DFT results

Sn$_{3}$TiS$_{4}$Se$_{4}$ in P$\bar{3}$m1 | GLLB-SC (remark: doubtful) | CBM effective mass 0.67 m0
Li$_{2}$VScO$_{4}$ in P2/m | GGA-PBEsol | density of states within about 0.2 eV of the Fermi energy 0.386 states/eV per atom | DOS spin polarization near E$_{F}$ 100 % | largest local magnetic moment (spin contribution) 1.760 Bohr magnetons
SnSSe, two-dimensional structure | GGA-PBEsol (remark: doubtful) | valence band maximum below the vacuum level 6.00 eV
FeZnAsCl in Cm, -1.2% biaxial strain in the (001) plane | PBE+D3(BJ) (remark: doubtful) | density of states within about 0.4 eV of the Fermi energy 0.715 states/eV per atom
V$_{3}$CrP$_{3}$ in C2/m | GGA-PBE | a 13.29 Å | cell length b 3.145 Å | c-axis lattice parameter 8.724 Å | β (conventional cell) 98.70 °
MgZn2O3 in P3m1 | PET-MAD-S 1.6 (machine-learned potential) | atomic volume 11.8 Å3/atom
Fe2PtPd in P4/mmm, spins ferromagnetic | GGA-PBEsol | density of states within about 0.4 eV of the Fermi energy 0.762 states/eV per atom | DOS spin polarization near E$_{F}$ -51.23 % | largest local magnetic moment (spin contribution) 2.980 Bohr magnetons
MgHgSeTe in R3m | r²SCAN | calculated minimum direct energy gap 0.738 eV
Sb2SeTe2 in R3m | SCAN (remark: doubtful: it includes the strain energy of another functional's geometry) | formation energy per atom -0.13 eV/atom
YGaAl$_{4}$N$_{6}$ in Cm, on the lattice of ScGaAl4N6 | GGA-PBE | CBM effective mass 0.30 m0
SrInSn in P6$_{3}$/mmc | vdW-DF-C09 | calculated VBM–CBM gap 0.00 eV
RuVO$_{4}$ in P$\bar{4}$2$_{1}$m | SevenNet-l3i5 (machine-learned potential) (remark: doubtful: it relaxed to a cell whose proportions differ from the given one's by over 8%) | G$_{VRH}$ 68.46 GPa | modulus of elasticity (Hill average) 185.1 GPa | C11 251.9 GPa | C12 187.3 GPa | C13 172.4 GPa | C33 314.2 GPa